Simulation summary

According to r2SCAN+rVV10 on r2SCAN geometries, brittle cleavage along a (100) sheet of O solutes occupying N lattice sites in TiN (Fm-3m, cubic) (O coverage 2.79 nm⁻², i.e. 1 per 4 surface primitive cells, neutral supercell, 2.12 Å interplanar spacing at the cut, both fracture faces terminated by Ti and N) (remark: not checked against measurements) has a change in the rigid work of separation per O atom (from the pure crystal's) of -0.32 eV, a peak traction (in rigid separation, estimated at r2SCAN's peak opening) of 32.9 GPa and a relative change in the peak traction (from the pure crystal's, estimated at r2SCAN's peak opening) of -3.2 %.